Simulation summary

formula; case; theory; remark; Rh 3d5/2 core-electron binding energy (CEBE) from E_F on a scale anchored to one measured line [eV]; binding energy offset of the rhodium 3d5/2 photoemission peak from the substrate's own peak [eV]
bare Rh(111); "surface Rh atom (bonded to H and 9 Rh; level with the adsorbate-free surface's top heavy atom; one of 2 alike) beside reacted BuSH (split into C4H9S (on Rh) and H (on Rh)), coverage 1.01 per nm²"; PBEsol ΔSCF on r²SCAN+rVV10 geometries; "its lab check passed, but had no case like this; other products may be lower"; 306.79; -0.43